Within SevenNet-0 (machine-learned potential), SnPbTeSe [Cm, no. 8] (remark: doubtful) is found to have a formation energy of -0.44 eV/atom.